Computed values

## Mg4Te3Se [P-4m2, No. 115], temperature: 300
DFT-HSE06 results
largest principal value of the lattice thermal conductivity tensor at 300 K (HSE06, phonon BTE): 11.97 W m-1 K-1
κL,avg (300 K, isotopically pure, BTE, HSE06): 11.86 W m-1 K-1
fraction of the scattering of heat-carrying phonons arising from four-phonon (4ph) processes in an HSE06 Boltzmann transport calculation at 300 K: 15.5 %
thermal-conductivity-weighted median phonon mean free path at 300 K from HSE06 BTE calculations: 119.6 nm
κ_lat (a axis, 300 K, HSE06 BTE): 11.97 W m-1 K-1
κ_lat along the b axis at 300 K from the phonon Boltzmann equation in HSE06: 11.97 W m-1 K-1

## CrB-type tungsten monoboride
Ziman's formula (on r2SCAN's electron-phonon coupling, with PBEsol's spin-orbit correction) results
d ln ρe-ph/dT at T = 300 K (r2SCAN, SOC-corrected where applicable): 0.403 % per K